{"compound": "Sc2ZrC2Bi2", "space_group": "R-3m", "method": "r2SCAN+D4", "ρ [g/cm^3]": 7.43, "decomposition energy (negative if stable) [meV/atom]": 123, "DOS(EF) [per eV per atom]": 0.51}
{"compound": "Ir2Zn2B", "space_group": "Immm", "method": "r2SCAN meta-GGA", "ρ [g/cm^3]": 13.08, "decomposition energy (negative if stable) [meV/atom]": 5, "atomisation energy per atom [eV per atom]": 5.01, "DOS(EF) [per eV per atom]": 0.19}